First-principles data

Within PBEsol with the coupling to phonons, L12 Ni3Ge is found to have a Sommerfeld constant γ of 6.49 mJ/(mol K²).
Within PBEsol with the coupling to phonons, tetragonal Co2Ti4N3 [No. 123] is found to have a Sommerfeld constant γ of 15.14 mJ/(mol K²).